Simulation summary

A Sc dopant on a Si site complexed with a vanadium dopant on a Si site in 4H-SiC (lowest-energy configuration for each charge state) was studied in HSEsol (remark: its two charges lie on unlike sites or axes; not checked against measurements), where its (0/+) charge transition level above the VBM equals 0.03 eV, its shift per unit pressure of the (+1/0) defect level measured from the valence band edge, E_T − E_V equals 3 meV/GPa and its d(E_C − E_T)/dp, +1/0 level equals -1 meV/GPa.